Q: What does MACE-MPA-0 (machine-learned potential) give for Mo$_3$PtS$_4$Te$_4$ (space group R3m)?
A: The shear modulus (Hill average) is 21.58 GPa, the Young's modulus (Hill average) is 57.19 GPa, the elastic constant C11 is 88.51 GPa, the elastic constant C12 is 42.28 GPa, the elastic constant C13 is 34.79 GPa and the elastic constant C33 is 89.74 GPa.

Task: estimate the MACE-MPA-0 (machine-learned potential) result for Ca$_2$PtO$_4$ (space group Cmmm).
Answer: shear modulus (Hill average) 47.82 GPa, Young's modulus (Hill average) 123.1 GPa, Poisson's ratio (Hill average) 0.287, longitudinal speed of sound in a polycrystal 5.393 km/s, transverse speed of sound in a polycrystal 2.945 km/s and elastic Debye temperature 400.1 K

Task: estimate the PET-OMAD-S+D3(BJ) (machine-learned potential) result for Ti$_2$N$_2$BrI (space group Pmm2) (on the lattice of Hf2N2BrI).
Answer: shear modulus (Hill average) 23.64 GPa, Young's modulus (Hill average) 53.68 GPa and Poisson's ratio (Hill average) 0.136

Q: What does SevenNet-0 (machine-learned potential) give for BaCaScNbO6 (space group R3)?
A: The shear modulus (Hill average) is 68.70 GPa, the Young's modulus (Hill average) is 175.7 GPa, the elastic constant C11 is 253.0 GPa, the elastic constant C12 is 98.94 GPa, the elastic constant C13 is 79.46 GPa and the elastic constant C33 is 187.8 GPa.

Task: estimate the PET-OMat-S (machine-learned potential) result for Ni$_2$AuIn$_2$ (space group P3m1).
Answer: shear modulus (Hill average) 32.65 GPa, Young's modulus (Hill average) 88.74 GPa, elastic constant C11 146.2 GPa, elastic constant C12 97.26 GPa, elastic constant C13 64.73 GPa and elastic constant C33 200.1 GPa

Task: estimate the MACE-MPA-0 (machine-learned potential) result for Co$_7$Ni (space group P$\bar{6}$m2).
Answer: shear modulus (Hill average) 98.01 GPa, Young's modulus (Hill average) 254.1 GPa, elastic constant C11 348.9 GPa, elastic constant C12 155.0 GPa, elastic constant C13 113.5 GPa and elastic constant C33 407.1 GPa

Task: estimate the PET-OMat-S+D3(BJ) (machine-learned potential) result for ordered K₀.₂₅Rb₀.₇₅LiTe (space group P1̄).
Answer: shear modulus (Hill average) 12.31 GPa, Young's modulus (Hill average) 30.95 GPa, highest zone-centre vibration of the computed cell 329.8 cm⁻¹, energy relative to the I4mm order -0.309 meV/atom, Poisson's ratio (Hill average) 0.257 and longitudinal speed of sound in a polycrystal 3.142 km/s

Task: estimate the PET-OMat-S (machine-learned potential) result for BiFe$_2$F$_9$ (space group P321) (remark: not the ground state; doubtful: it relaxed to a cell whose proportions differ from the given one's by over 8%).
Answer: shear modulus (Hill average) 19.49 GPa, Young's modulus (Hill average) 39.78 GPa, elastic constant C11 25.77 GPa, elastic constant C12 -7.76 GPa, elastic constant C13 15.92 GPa and elastic constant C33 76.18 GPa

Q: What does SevenNet-0 (machine-learned potential) give for Hf$_2$VWC$_4$ (space group C2/m)?
A: The shear modulus (Hill average) is 97.88 GPa, the Young's modulus (Hill average) is 263.4 GPa, the Poisson's ratio (Hill average) is 0.346, the longitudinal speed of sound in a polycrystal is 5.883 km/s, the transverse speed of sound in a polycrystal is 2.858 km/s and the elastic Debye temperature is 428.8 K.

Q: What does PBEsol give for Mg3CdHgSeTe4 (space group Cm)?
A: The shear modulus (Hill average) is 12.69 GPa, the Young's modulus (Hill average) is 34.37 GPa, the Poisson's ratio (Hill average) is 0.355, the longitudinal speed of sound in a polycrystal is 3.354 km/s and the transverse speed of sound in a polycrystal is 1.592 km/s.

Q: What does Stillinger-Weber (force field) give for Cd$_5$Hg$_2$S$_7$ (space group R3m)?
A: The shear modulus (Hill average) is 36.00 GPa, the Young's modulus (Hill average) is 90.76 GPa, the elastic constant C11 is 114.3 GPa, the elastic constant C12 is 38.72 GPa, the elastic constant C13 is 35.84 GPa and the elastic constant C33 is 118.7 GPa.

Task: estimate the PET-OMat-S (machine-learned potential) result for MgCuAgI$_4$ (space group Ama2).
Answer: shear modulus (Hill average) 6.44 GPa, Young's modulus (Hill average) 16.83 GPa, highest zone-centre vibration of the computed cell 250.3 cm⁻¹, energy relative to the I-4 order 7.411 meV/atom, Poisson's ratio (Hill average) 0.306 and longitudinal speed of sound in a polycrystal 2.243 km/s

Q: What does MACE-MPA-0 (machine-learned potential) give for In$_6$GaAs$_2$Sb$_5$ (space group R3m)?
A: The shear modulus (Hill average) is 18.45 GPa, the Young's modulus (Hill average) is 48.50 GPa, the elastic constant C11 is 74.67 GPa, the elastic constant C12 is 31.37 GPa, the elastic constant C13 is 24.68 GPa and the elastic constant C33 is 80.06 GPa.

Q: What does LDA give for Cs$_2$TlRhCl$_6$ (space group Fm$\bar{3}$m)?
A: The shear modulus (Hill average) is 13.82 GPa, the Young's modulus (Hill average) is 36.28 GPa, the elastic constant C11 is 72.59 GPa, the elastic constant C12 is 12.13 GPa and the elastic constant C44 is 7.67 GPa.

Task: estimate the PBEsol result for IrMn$_8$ (space group I4/mmm) (on the lattice of IrNi8).
Answer: shear modulus (Hill average) 156.0 GPa, Young's modulus (Hill average) 400.9 GPa, elastic constant C11 557.1 GPa, elastic constant C12 140.8 GPa, elastic constant C13 236.2 GPa and elastic constant C33 451.7 GPa

Q: What does PET-OMat-S (machine-learned potential) give for Co$_5$Ag$_3$ (space group Pmm2)?
A: The shear modulus (Hill average) is 31.88 GPa, the Young's modulus (Hill average) is 88.52 GPa, the Poisson's ratio (Hill average) is 0.389, the longitudinal speed of sound in a polycrystal is 4.305 km/s, the transverse speed of sound in a polycrystal is 1.838 km/s and the elastic Debye temperature is 259.1 K.

Task: estimate the MACE-MPA-0 (machine-learned potential) result for Ti2RuNiSb2 (space group I-42d).
Answer: shear modulus (Hill average) 61.10 GPa, Young's modulus (Hill average) 161.7 GPa, elastic constant C11 255.3 GPa, elastic constant C12 100.2 GPa, elastic constant C13 100.6 GPa and elastic constant C33 259.1 GPa

Task: estimate the PET-OMat-S (machine-learned potential) result for FeCoPt$_5$ (space group R3m).
Answer: shear modulus (Hill average) 76.40 GPa, Young's modulus (Hill average) 202.3 GPa, elastic constant C11 333.0 GPa, elastic constant C12 137.4 GPa, elastic constant C13 120.5 GPa and elastic constant C33 306.1 GPa

Task: estimate the r²SCAN result for Ba$_2$CaSe$_2$F$_2$ (space group P$\bar{4}$m2).
Answer: shear modulus (Hill average) 19.46 GPa, Young's modulus (Hill average) 50.96 GPa, elastic constant C11 83.14 GPa, elastic constant C12 18.02 GPa and elastic constant C13 32.80 GPa

Q: What does PET-OMat-S (machine-learned potential) give for RhPd$_3$ (space group Cmmm)?
A: The shear modulus (Hill average) is 62.56 GPa, the Young's modulus (Hill average) is 168.1 GPa, the Poisson's ratio (Hill average) is 0.344, the longitudinal speed of sound in a polycrystal is 4.731 km/s, the transverse speed of sound in a polycrystal is 2.310 km/s and the elastic Debye temperature is 313.6 K.

Task: estimate the r²SCAN result for Cs$_2$LiInCl$_6$ (space group Fm$\bar{3}$m).
Answer: shear modulus (Hill average) 13.80 GPa, Young's modulus (Hill average) 34.95 GPa, elastic constant C11 38.30 GPa, elastic constant C12 18.32 GPa and elastic constant C44 17.13 GPa

Q: What does MACE-MPA-0 (machine-learned potential) give for Y$_6$RuO$_{12}$ (space group R$\bar{3}$)?
A: The shear modulus (Hill average) is 60.71 GPa, the Young's modulus (Hill average) is 158.7 GPa, the elastic constant C11 is 214.0 GPa, the elastic constant C12 is 110.6 GPa, the elastic constant C13 is 87.14 GPa and the elastic constant C33 is 233.6 GPa.

Q: What does MACE-MPA-0 (machine-learned potential) give for Lu$_2$C$_2$N$_4$O (space group C2/c)?
A: The shear modulus (Hill average) is 39.73 GPa, the Young's modulus (Hill average) is 108.9 GPa, the Poisson's ratio (Hill average) is 0.371, the longitudinal speed of sound in a polycrystal is 5.263 km/s, the transverse speed of sound in a polycrystal is 2.382 km/s and the elastic Debye temperature is 351.7 K.

Q: What does LDA give for Li$_3$BrI$_2$ (space group Imm2)?
A: The shear modulus (Hill average) is 4.60 GPa, the Young's modulus (Hill average) is 12.76 GPa, the Poisson's ratio (Hill average) is 0.388, the longitudinal speed of sound in a polycrystal is 2.680 km/s and the transverse speed of sound in a polycrystal is 1.149 km/s.